## HfNbTi2O8 (space group Cmmm)
TPSS results
remark: doubtful: it includes the strain energy of another functional's geometry
formation enthalpy: -2.98 eV atom⁻¹

## ReFePt2 (space group Pmmm)
r²SCAN results
remark: not the ground state; doubtful: it includes the strain energy of another functional's geometry
formation enthalpy: -0.09 eV atom⁻¹